GGA-PBEsol run on fcc platinum, Va(Pt)-W(Pt) complex, at the lowest point of the migration energy curve (remark: this method missed its lab check) finished: lowest principal value of the elastic dipole (positive if it expands the crystal) = -12.5 eV, middle principal value of the elastic dipole (positive if it expands the crystal) = -11.6 eV, highest principal value of the elastic dipole (positive if it expands the crystal) = -11.6 eV
RPBE run on Mo (Im-3m), Ti on Mo's site next to a vacancy of Mo, in the lowest form on its migration path (remark: a rival form or path lies close; the same calculation in PBEsol missed its lab check) finished: lowest principal value of the elastic dipole (positive if it expands the crystal) = -8.9 eV, middle principal value of the elastic dipole (positive if it expands the crystal) = -8.6 eV, highest principal value of the elastic dipole (positive if it expands the crystal) = -8.5 eV
DD-r²SCAN run on cubic yttrium oxide (Ia-3), point defect Cl(O), energetically preferred configuration in each charge state (remark: the supercell may bias an open shell's anisotropy; not checked against measurements) finished: lowest principal value of the elastic dipole (positive if it expands the crystal) (charge 0) = 8.3 eV, middle principal value of the elastic dipole (positive if it expands the crystal) (charge 0) = 11.9 eV, highest principal value of the elastic dipole (positive if it expands the crystal) (charge 0) = 20.3 eV
HSE run on 3C-gallium phosphide, Va(P)-Va(Ga) complex, energetically preferred configuration in each charge state (remark: not checked against measurements) finished: lowest principal value of the elastic dipole (positive if it expands the crystal) (charge -2, Fermi level at the valence band top) = -18.0 eV, middle principal value of the elastic dipole (positive if it expands the crystal) (charge -2, Fermi level at the valence band top) = -8.9 eV, highest principal value of the elastic dipole (positive if it expands the crystal) (charge -2, Fermi level at the valence band top) = -8.1 eV